First-principles data

| crystal | case | functional | remark | result |
|---|---|---|---|---|
| amorphous In-Ga-Zn-O (In:Ga:Zn = 3:2:1) | O atom (bonded to 3 In and 1 Ga; 2.78 Å from the defect) at an O vacancy holding two H (charge +2; as one H on metal and a hydroxyl; the missing O was bonded to 2 In and 2 Ga; nearest metals Ga at 1.7 Å, In at 2.3 Å, In at 2.4 Å, Ga at 2.6 Å and In at 3.5 Å) | r²SCAN | not checked against measurements; a learned potential made the glass; without the cell's charged background, about 0.2 eV higher per unit of positive charge; with the core hole its sign may differ | initial-state O 1s core-level shift (CLS) from the mean O binding energy in the defect-free film 0.23 eV; initial-state chemical shift of the O 1s XPS binding energy from the same atom's defect-free value 0.43 eV |
| amorphous oxide of Ga and Zn in the atomic ratio 5:1 | O atom (bonded to 3 Ga; 2.60 Å from the defect) at interstitial H (charge +1; as a hydroxyl; nearest metals Ga at 2.3 Å, Ga at 2.3 Å, Ga at 2.5 Å, Ga at 3.3 Å and Ga at 3.3 Å) | r²SCAN | not checked against measurements; a learned potential made the glass; without the cell's charged background, about 0.2 eV higher per unit of positive charge; with the core hole its sign may differ | initial-state O 1s core-level shift (CLS) from the mean O binding energy in the defect-free film 0.22 eV; initial-state chemical shift of the O 1s XPS binding energy from the same atom's defect-free value -0.05 eV |
| amorphous In-Ga-Zn-O (In:Ga:Zn = 1:3:6) | O atom (bonded to 1 Ga and 3 Zn; 3.35 Å from the defect) at an O vacancy holding one H (charge +1; as H on metal; the missing O was bonded to 1 Ga and 3 Zn; nearest metals Zn at 1.8 Å, Zn at 1.8 Å, Zn at 2.7 Å, Zn at 2.9 Å and Ga at 2.9 Å) | r²SCAN | not checked against measurements; a learned potential made the glass; includes a lasting rearrangement of the glass; without the cell's charged background, about 0.2 eV higher per unit of positive charge; with the core hole its sign may differ | initial-state O 1s core-level shift (CLS) from the mean O binding energy in the defect-free film 0.75 eV; initial-state chemical shift of the O 1s XPS binding energy from the same atom's defect-free value 0.15 eV |
| amorphous oxide of Ga and Zn in the atomic ratio 1:5 | O atom (bonded to 4 Zn; 2.83 Å from the defect) at an O vacancy holding one H (charge +1; as H on metal; the missing O was bonded to 5 Zn; nearest metals Zn at 2.1 Å, Zn at 2.1 Å, Zn at 2.4 Å, Zn at 2.4 Å and Zn at 2.8 Å) | r²SCAN | not checked against measurements; a learned potential made the glass; without the cell's charged background, about 0.2 eV higher per unit of positive charge; with the core hole its sign may differ | initial-state O 1s core-level shift (CLS) from the mean O binding energy in the defect-free film 0.12 eV; initial-state chemical shift of the O 1s XPS binding energy from the same atom's defect-free value 0.02 eV |
| amorphous In-Ga-Zn-O (In:Ga:Zn = 1:3:2) | O atom (bonded to 1 In, 1 Ga and 1 Zn; 3.25 Å from the defect) at interstitial H (charge -1; as a hydroxyl; nearest metals Zn at 2.7 Å, Ga at 2.7 Å, Ga at 2.9 Å, In at 2.9 Å and Ga at 3.2 Å) | r²SCAN | not checked against measurements; a learned potential made the glass; metals trap two of the electrons, and in HSE06 such forms are almost never as stable as charge +1; without the cell's charged background, about 0.2 eV higher per unit of positive charge; with the core hole its sign may differ | initial-state O 1s core-level shift (CLS) from the mean O binding energy in the defect-free film 0.29 eV; initial-state chemical shift of the O 1s XPS binding energy from the same atom's defect-free value 0.04 eV |
| amorphous oxide of In and Zn in the atomic ratio 1:1 | O atom (bonded to 3 In and 1 Zn; 2.97 Å from the defect) at an O vacancy with one H 4.2 Å away (charge +1; as H on metal; the missing O was bonded to 3 In and 1 Zn; the metals nearest to the vacant site are In at 2.0 Å, In at 2.3 Å, In at 2.5 Å, Zn at 2.6 Å and Zn at 2.6 Å) | r²SCAN | not checked against measurements; a learned potential made the glass; without the cell's charged background, about 0.2 eV higher per unit of positive charge; with the core hole its sign may differ | initial-state O 1s core-level shift (CLS) from the mean O binding energy in the defect-free film -0.22 eV; initial-state chemical shift of the O 1s XPS binding energy from the same atom's defect-free value -0.22 eV |
| underdense amorphous InGaZnO4 of density 5.53 g/cm³ | O atom (bonded to 2 In, 1 Ga and 1 Zn; 3.93 Å from the defect) at an O vacancy with one H 2.7 Å away (charge -1; as H on metal; the missing O was bonded to 2 In and 1 Zn; the metals nearest to the vacant site are Zn at 1.7 Å, In at 1.7 Å, In at 2.3 Å, Zn at 3.2 Å and In at 3.3 Å) | r²SCAN | not checked against measurements; a learned potential made the glass; metals trap two of the electrons, and in HSE06 such forms are almost never as stable as charge +1; without the cell's charged background, about 0.2 eV higher per unit of positive charge; with the core hole its sign may differ | initial-state O 1s core-level shift (CLS) from the mean O binding energy in the defect-free film 0.66 eV; initial-state chemical shift of the O 1s XPS binding energy from the same atom's defect-free value -0.05 eV |
| amorphous In-Ga-Zn oxide (In:Ga:Zn = 1:4:1) | O atom (bonded to 2 Ga and 1 Zn; 3.15 Å from the defect) at an O vacancy with one H 2.5 Å away (charge +1; as H on metal; the missing O was bonded to 3 Ga; the metals nearest to the vacant site are Ga at 1.8 Å, Ga at 2.2 Å, Ga at 2.3 Å, Zn at 2.8 Å and Ga at 3.1 Å) | r²SCAN | not checked against measurements; a learned potential made the glass; without the cell's charged background, about 0.2 eV higher per unit of positive charge; with the core hole its sign may differ | initial-state O 1s core-level shift (CLS) from the mean O binding energy in the defect-free film 0.06 eV; initial-state chemical shift of the O 1s XPS binding energy from the same atom's defect-free value -0.20 eV |
| amorphous In-Ga-Zn-O (In:Ga:Zn = 1:2:1) | O atom (bonded to 1 In and 2 Ga; 3.64 Å from the defect) at interstitial H (charge +1; as a hydroxyl; nearest metals Ga at 2.4 Å, Ga at 2.8 Å, Ga at 2.8 Å, Zn at 2.8 Å and Ga at 2.9 Å) | r²SCAN | not checked against measurements; a learned potential made the glass; includes a lasting rearrangement of the glass; without the cell's charged background, about 0.2 eV higher per unit of positive charge; with the core hole its sign may differ | initial-state O 1s core-level shift (CLS) from the mean O binding energy in the defect-free film 0.04 eV; initial-state chemical shift of the O 1s XPS binding energy from the same atom's defect-free value 0.12 eV |
| amorphous InGaZnO4 capped with amorphous Al2O3 | model's only O atom bonded to two Al, one Ga and one Zn in the amorphous Al2O3 in a stack | PBEsol on HSE06 geometries | atoms' shifts narrowly missed their lab check; one small model of the interface | initial-state contribution to the O 1s binding-energy shift, measured from the mean line inside amorphous Al2O3 0.83 eV |
| amorphous In-Ga-Zn-O (In:Ga:Zn = 4:1:1) | O atom (neighbours In at 2.11 Å (which has 5 O), In at 2.21 Å (6 O), In at 2.36 Å (6 O), In at 2.45 Å (4 O); 3.62 Å from the defect) at an O vacancy holding one H (charge -1; as H on metal; the missing O was bonded to 1 In and 2 Ga; nearest metals Ga at 1.6 Å, In at 1.7 Å, Ga at 2.1 Å, In at 3.5 Å and In at 3.6 Å) | r²SCAN | not checked against measurements; a learned potential made the glass; it may ionize in a larger cell; metals trap two of the electrons, and in HSE06 such forms are almost never as stable as charge +1; without the cell's charged background, about 0.2 eV higher per unit of positive charge; with the core hole its sign may differ | initial-state O 1s core-level shift (CLS) from the mean O binding energy in the defect-free film -0.09 eV; initial-state chemical shift of the O 1s XPS binding energy from the same atom's defect-free value -0.27 eV |
| amorphous oxide of In and Zn in the atomic ratio 5:1 | O atom (bonded to 3 In; 3.15 Å from the defect) at an O vacancy (charge +2; the missing O was bonded to 3 In; nearest metals In at 2.3 Å, In at 2.5 Å, In at 3.2 Å, In at 3.6 Å and In at 3.7 Å) | r²SCAN | not checked against measurements; a learned potential made the glass; includes a lasting rearrangement of the glass; without the cell's charged background, about 0.2 eV higher per unit of positive charge; with the core hole its sign may differ | initial-state O 1s core-level shift (CLS) from the mean O binding energy in the defect-free film -0.51 eV; initial-state chemical shift of the O 1s XPS binding energy from the same atom's defect-free value 0.24 eV |
| amorphous oxide of In and Ga in the atomic ratio 2:1 | O atom (bonded to 3 In and 1 Ga; 2.91 Å from the defect) at an O vacancy holding one H (charge -1; as H on metal; the missing O was bonded to 2 In and 1 Ga; nearest metals Ga at 1.5 Å, In at 2.0 Å, In at 2.6 Å, In at 3.2 Å and Ga at 3.2 Å) | r²SCAN | not checked against measurements; a learned potential made the glass; it may ionize in a larger cell; metals trap two of the electrons, and in HSE06 such forms are almost never as stable as charge +1; without the cell's charged background, about 0.2 eV higher per unit of positive charge; with the core hole its sign may differ | initial-state O 1s core-level shift (CLS) from the mean O binding energy in the defect-free film -0.21 eV; initial-state chemical shift of the O 1s XPS binding energy from the same atom's defect-free value 0.05 eV |
| amorphous In-Ga-Zn-O (In:Ga:Zn = 2:3:1) | O atom (bonded to 2 In and 1 Ga; 3.16 Å from the defect) at an O vacancy holding two H (charge +2; as one H on metal and a hydroxyl; the missing O was bonded to 2 In and 1 Ga; nearest metals Ga at 1.8 Å, In at 2.1 Å, In at 2.5 Å, Ga at 2.9 Å and Zn at 3.1 Å) | r²SCAN | not checked against measurements; a learned potential made the glass; without the cell's charged background, about 0.2 eV higher per unit of positive charge; with the core hole its sign may differ | initial-state O 1s core-level shift (CLS) from the mean O binding energy in the defect-free film 0.02 eV; initial-state chemical shift of the O 1s XPS binding energy from the same atom's defect-free value 0.27 eV |
| amorphous oxide of In and Zn in the atomic ratio 2:1 | O atom (bonded to 3 In and 1 Zn; 2.78 Å from the defect) at an O vacancy (charge +2; the missing O was bonded to 3 In and 1 Zn; nearest metals In at 2.3 Å, Zn at 2.4 Å, In at 2.7 Å, In at 2.8 Å and In at 3.0 Å) | r²SCAN | not checked against measurements; a learned potential made the glass; includes a lasting rearrangement of the glass; without the cell's charged background, about 0.2 eV higher per unit of positive charge; with the core hole its sign may differ | initial-state O 1s core-level shift (CLS) from the mean O binding energy in the defect-free film 0.78 eV; initial-state chemical shift of the O 1s XPS binding energy from the same atom's defect-free value 0.39 eV |
| amorphous In-Ga-Zn-O (In:Ga:Zn = 2:1:3) | O atom (bonded to 2 In and 2 Zn; 3.54 Å from the defect) at interstitial H (charge +1; as a hydroxyl; nearest metals In at 2.4 Å, Zn at 2.4 Å, Zn at 2.5 Å, Zn at 2.6 Å and Zn at 2.7 Å) | r²SCAN | not checked against measurements; a learned potential made the glass; without the cell's charged background, about 0.2 eV higher per unit of positive charge; with the core hole its sign may differ | initial-state O 1s core-level shift (CLS) from the mean O binding energy in the defect-free film -0.07 eV; initial-state chemical shift of the O 1s XPS binding energy from the same atom's defect-free value -0.05 eV |
| amorphous oxide of Ga and Zn in the atomic ratio 1:2 | O atom (bonded to 1 Ga and 3 Zn; 3.72 Å from the defect) at an O vacancy (charge +2; the missing O was bonded to 3 Zn; nearest metals Zn at 1.8 Å, Zn at 1.9 Å, Ga at 3.0 Å, Ga at 3.1 Å and Ga at 3.2 Å) | r²SCAN | not checked against measurements; a learned potential made the glass; includes a lasting rearrangement of the glass; without the cell's charged background, about 0.2 eV higher per unit of positive charge; with the core hole its sign may differ | initial-state O 1s core-level shift (CLS) from the mean O binding energy in the defect-free film 0.56 eV; initial-state chemical shift of the O 1s XPS binding energy from the same atom's defect-free value 0.20 eV |
| amorphous In-Ga-Zn-O (In:Ga:Zn = 3:1:2) | O atom (bonded to 1 In and 2 Ga; 2.90 Å from the defect) at an O vacancy (charge 0; the missing O was bonded to 2 In, 1 Ga and 1 Zn; nearest metals In at 1.7 Å, Ga at 1.8 Å, In at 2.7 Å, Zn at 2.7 Å and Ga at 3.6 Å) | r²SCAN | not checked against measurements; a learned potential made the glass; with the core hole its sign may differ | initial-state O 1s core-level shift (CLS) from the mean O binding energy in the defect-free film 0.01 eV; initial-state chemical shift of the O 1s XPS binding energy from the same atom's defect-free value -0.10 eV |
| amorphous oxide of Ga and Zn in the atomic ratio 1:1 | O atom (bonded to 2 Ga and 1 Zn; 2.98 Å from the defect) at interstitial H (charge +1; as a hydroxyl; nearest metals Ga at 2.3 Å, Ga at 2.3 Å, Zn at 2.4 Å, Ga at 2.7 Å and Zn at 3.0 Å) | r²SCAN | not checked against measurements; a learned potential made the glass; includes a lasting rearrangement of the glass; without the cell's charged background, about 0.2 eV higher per unit of positive charge; with the core hole its sign may differ | initial-state O 1s core-level shift (CLS) from the mean O binding energy in the defect-free film -0.03 eV; initial-state chemical shift of the O 1s XPS binding energy from the same atom's defect-free value -0.02 eV |
| amorphous oxide of In and Ga in the atomic ratio 1:2 | O atom (bonded to 2 In and 1 Ga; 3.85 Å from the defect) at an O vacancy (charge 0; the missing O was bonded to 3 Ga; nearest metals Ga at 1.5 Å, Ga at 1.5 Å, Ga at 2.4 Å, Ga at 3.0 Å and Ga at 3.0 Å) | r²SCAN | not checked against measurements; a learned potential made the glass; with the core hole its sign may differ | initial-state O 1s core-level shift (CLS) from the mean O binding energy in the defect-free film -0.29 eV; initial-state chemical shift of the O 1s XPS binding energy from the same atom's defect-free value 0.03 eV |
| amorphous oxide of In and Ga in the atomic ratio 1:5 | O atom (bonded to 1 In and 2 Ga; 1.72 Å from the defect) at an O vacancy (charge +2; the missing O was bonded to 2 In and 2 Ga; nearest metals Ga at 1.7 Å, Ga at 2.2 Å, In at 2.5 Å, In at 2.9 Å and Ga at 3.1 Å) | r²SCAN | not checked against measurements; a learned potential made the glass; includes a lasting rearrangement of the glass; without the cell's charged background, about 0.2 eV higher per unit of positive charge; with the core hole its sign may differ | initial-state O 1s core-level shift (CLS) from the mean O binding energy in the defect-free film 0.37 eV; initial-state chemical shift of the O 1s XPS binding energy from the same atom's defect-free value 0.48 eV |
| amorphous oxide of In and Zn in the atomic ratio 1:3 | O atom (bonded to 3 In and 1 Zn; to 2 In and 2 Zn without the defect; 3.14 Å from the defect) at an O vacancy (charge 0; the missing O was bonded to 3 In and 1 Zn; nearest metals In at 1.8 Å, In at 2.0 Å, Zn at 2.5 Å, In at 2.7 Å and In at 3.5 Å) | r²SCAN | not checked against measurements; a learned potential made the glass; it may ionize in a larger cell; with the core hole its sign may differ | initial-state O 1s core-level shift (CLS) from the mean O binding energy in the defect-free film -0.16 eV; initial-state chemical shift of the O 1s XPS binding energy from the same atom's defect-free value -0.12 eV |
| amorphous In-Ga-Zn-O (In:Ga:Zn = 1:1:2) | O atom (bonded to 2 Ga and 1 Zn; 3.24 Å from the defect) at an O vacancy (charge 0; the missing O was bonded to 2 Ga and 1 Zn; nearest metals Ga at 1.5 Å, Ga at 1.7 Å, Zn at 2.0 Å, Zn at 3.5 Å and Ga at 3.6 Å) | r²SCAN | not checked against measurements; a learned potential made the glass; with the core hole its sign may differ | initial-state O 1s core-level shift (CLS) from the mean O binding energy in the defect-free film 0.66 eV; initial-state chemical shift of the O 1s XPS binding energy from the same atom's defect-free value 0.10 eV |
| amorphous In-Ga-Zn-O (In:Ga:Zn = 5:1:6) | O atom (bonded to 1 In and 2 Zn; to 2 In and 2 Zn without the defect; 3.64 Å from the defect) at an O vacancy holding two H (charge +2; as one H on metal and a hydroxyl; the missing O was bonded to 1 In and 2 Zn; nearest metals Zn at 1.9 Å, Zn at 2.0 Å, In at 2.2 Å, Zn at 2.7 Å and Zn at 3.1 Å) | r²SCAN | not checked against measurements; a learned potential made the glass; without the cell's charged background, about 0.2 eV higher per unit of positive charge; with the core hole its sign may differ | initial-state O 1s core-level shift (CLS) from the mean O binding energy in the defect-free film -0.28 eV; initial-state chemical shift of the O 1s XPS binding energy from the same atom's defect-free value -0.01 eV |